Computed values

With r²SCAN+rVV10, we obtain for the reaction H* → H(g) (desorption of a radical) at a surface P atom on H-terminated GaP(001)-(2×2) (one H on each dimer, 1.18 nm² cell) a length of the P-H bond before it breaks of 1.41 Å.